## GaAl5P4As2 (space group Cm), +2% biaxial strain in the (001) plane
PBEsol results
volume: 21.7 Å³ per atom

## Mn2Cl2BrI (space group R3m), +0.5% uniaxial strain along [0001]
r2SCAN+rVV10 results
volume: 26.3 Å³ per atom

## NbW2Ge2Si4 (space group Fmm2)
PET-OMAD-S (machine-learned potential) results
volume: 14.2 Å³ per atom

## PtPdGe2Si2 (space group R-3m)
r2SCAN results
volume: 17.1 Å³ per atom

## Ta4Ni (space group I4/m)
r2SCAN results
volume: 16.7 Å³ per atom

## Ta2Co2Al (space group P4/mbm), +1.5% biaxial strain in the (001) plane
LDA results
volume: 13.9 Å³ per atom

## Pt6GaSn (space group Fm-3m)
PBEsol results
volume: 15.4 Å³ per atom

## Sr3In2O6 (space group I4/mmm)
PBEsol results
volume: 15.6 Å³ per atom